Compound, Symmetry, Case, Theory, Remark, Result
amorphous indium gallium oxide with an atomic In:Ga ratio of 1:5, -, "O atom (bonded to 1 In and 2 Ga; 3.39 Å from the defect) at an O vacancy (charge +2; the missing O was bonded to 2 In and 2 Ga; nearest metals Ga at 1.7 Å, Ga at 2.2 Å, In at 2.5 Å, In at 2.9 Å and Ga at 3.1 Å)", LAK on r2SCAN geometries, "such values missed their lab check; a learned potential made the glass; includes a lasting rearrangement of the glass; the sign means little, as η is near 1", ¹⁷O NMR quadrupolar coupling parameter C_Q 2.97 MHz
w-aluminium nitride, -, "Be at the Al position complexed with Ti at the Al position, charge -1, spin 1/2, about Cs symmetry, nucleus: N with 1 Be at 1.83 Å, 2 Al at 1.85 Å and 1 Ti at 1.91 Å, 1.91 Å from the atom with the most spin", r2SCAN on HSE06 geometries, -, ¹⁴N quadrupole coupling constant e²qQ/h -1.04 MHz; ∫(ρ↑ − ρ↓) dV over the atom's Voronoi cell -0.015 electrons
an O vacancy with added N near the interface of amorphous SiO2 on amorphous InGaZnO4, -, 1.2 Å into the amorphous InGaZnO4 from interface 2, HSE06, one site in one model; shallow levels aren't counted; the defect moves or rebonds away from this site; includes a wider rearrangement of the stack; a more oxidized form may be more stable; a charge that is stable in HSE06 wasn't tried in r2SCAN, "q(E_F = E_VBM), a-InGaZnO₄ 5 e"
SiH2(NEt2)2 adsorbed on bare Cu2O(111), -, associative (non-dissociative) adsorption at 0.81 nm⁻², ωB97M-V//r2SCAN+rVV10, "not checked against measurements; at best metastable, as a reacted form is lower in r2SCAN+rVV10", "adsorption energy, negative when adsorption is favourable -2.33 eV"
In3AlAs4, P-43m, "Pd on In's site, an ordered alloy", HSE06, "spin-orbit coupling matters here, and is left out; less sure for a partly filled d or f shell; a charge may not be stable", ε(+/0) − E_v 0.10 eV; E_c − ε(+/0) 0.94 eV
alpha-aluminium oxide, -, "Hf at the Al position complexed with Mg at the Al position, lowest-energy configuration for each charge state", HSE06, the supercell may bias an open shell's anisotropy; not checked against measurements, "P_min (q = +1, E_F at VBM), lowest principal value of the elastic dipole tensor P_ij (P > 0 for expansion) 22.2 eV; intermediate principal value of the force dipole tensor (elastic dipole, positive for dilation of the crystal) in the +1 charge state, E_F at the valence band top 24.1 eV; largest elastic dipole eigenvalue at charge +1, Fermi energy at the valence-band maximum (positive if the lattice expands) 27.3 eV"
(101̄0) LaCl₃, -, "reaction La* + Cl* + CH3OH(g) → La(OCH3)* + HCl(g) at a top La atom (originally bonded to 8 Cl), 1.96 nm² surface cell", ωB97M-V//r2SCAN+rVV10, not checked against measurements, reaction energy of the ligand's uptake 0.51 eV
the gas-phase protolysis Ni(Me-amd)2 + HI → Ni(Me-amd)I + HMe-amd, -, "HMe-amd: N,N'-dimethylacetamidine, Me-amd: N,N'-dimethylacetamidinate", PBE0-D3(BJ)//ωB97X-D3(BJ), the same calculation in ωB97M-V missed its lab check on transition metals' reaction enthalpies, enthalpy of reaction at 298 K -54.9 kJ/mol
molybdenum mononitride, "Pnma, No. 62", Cr at the Mo position, optB86b-vdW on r2SCAN geometries, "not checked against measurements; the perfect host can distort, which makes this less sure", solution energy of Cr relative to bulk Cr and bulk Mo 0.13 eV
hexagonal lanthanum(III) oxide, "P3̄m1, No. 164", "Hf at the La position complexed with Hf at the La position, charge +1, spin 1/2, about C1 symmetry, nucleus: La with 7 O at 2.38 to 2.73 Å, 3.99 Å from the atom with the most spin", HSE06, this charge is never the stable one; the isotropic part lacks core polarization, ¹³⁹La isotropic hyperfine coupling constant 22.9 MHz; anisotropic HF constant b of ¹³⁹La (defined by A∥ = a + 2b) -0.49 MHz
zinc-blende boron nitride, -, "Ni at the B position, net spin moment: 2 μB for charge -1, 1 μB for charge -2", HSE06 + one-dimensional multiphonon theory, "such values missed their lab check badly, and real capture can be far faster", "σ_n (direct multiphonon, 300 K, q = -1) 7.9e-18 cm²; σ_n (direct multiphonon, 150 K, q = -1) 1.2e-18 cm²; σ_n (direct multiphonon, 450 K, q = -1) 1.9e-17 cm²; electron trapping coefficient at 300 K via direct multiphonon emission, trap charge state -1 prior to capture 1.4e-10 cm³/s; local Arrhenius activation energy of the electron-capture cross-section σ_n at about 300 K, trap charge -1 before capture 0.06 eV"
VN, P-6m2, "Li migration by the vacancy mechanism, on V's site, paired with a vacancy of V", RPBE on r2SCAN geometries, not checked against measurements; a structure wasn't relaxed in its final electronic state, "E_b(solute–vacancy), with E_b > 0 for attraction 0.41 eV"
an O vacancy near the interface of Al2O3/SiO2 on Si(001), -, "1.4 Å into the amorphous SiO2 from interface 4, the lower (001) face of Si against SiO2, at a site bonded to 2 Si", HSE06, one site in one model; this method missed its lab check, "Fermi-contact term A_iso for Si-29, atom of highest spin density, q = +1 -1133.0 MHz"
aqueous-phase reaction of H2O with Ge(GeH₃)(OH)₂-GeH₃ (Ge cluster model) that breaks the Ge-Ge bond, -, "alternative direct route with no adduct rather than the lowest route found, in neat water with 6 additional explicit waters", ωB97M-V/SMD//B3LYP-D4, this method missed its lab check; ωB97M-V's barriers for Ge and SiGe are far above those from measured etch rates, "free energy of activation ΔG_act (25 °C, max. rise from reactants or any prior minimum) 132.7 kJ/mol"
monoclinic ZrO2, P21/c, "Cr on Zr's site, charge -2, spin 2, about C1 symmetry, nucleus: Cr with 4 O at 1.98 to 2.12 Å, part of the defect and with the most spin", DD-PBE0 on HSE06 geometries, -, ∫(ρ↑ − ρ↓) dV over the atom's Voronoi cell 3.697 electrons
Ga₂O₃ glass, -, "reaction Ga-O + NH3 → Ga-NH2 + H-O of one molecule with one Ga-O bond, single typical site: bond length 1.84 Å, Ga under attack with 4 O neighbors, departing O with 3 Ga neighbors and angles to the bond of 114° and 114°", r2SCAN on r2SCAN+rVV10 geometries, the same calculation in r2SCAN+rVV10 missed its lab check on reaction energies; a learned potential made the glass; other bonds change too; the search is unsure in glasses with a metal; the attacked bond doesn't fully break; includes a lasting rearrangement of the glass, product-state energy with the free molecule plus empty glass as the zero of energy (negative = more stable) 1.39 eV